Computed values

## Rb2Cd3SnP4 [Cm], (100) surface
DFT-r2SCAN results
surface energy γ: 0.42 J/m^2